formula	space group	functional	result
Sm₃BiO₇	Cmcm	r2SCAN	distance to the next valence band 0.00 eV
Ba₂FeNbO₆	P6₃/mmc	r²SCAN+U	electron mass (in the ab plane) 1.6 m_e; electron mass (along c) 2.4 m_e
Ti₅Rh	P4/mmm	r2SCAN	formation energy -0.3 eV/atom
ScMnFeB₂	I4̄m2	r2SCAN	quadrupole coupling size (Mn) 14.7 MHz; highest NQR line (Mn) 4.42 MHz; field gradient Vzz (Fe) 0.50 ×10²¹ V/m²; field gradient's asymmetry (Fe) 0.00; field gradient Vzz (B) 0.29 ×10²¹ V/m²; field gradient's asymmetry (B) 0.67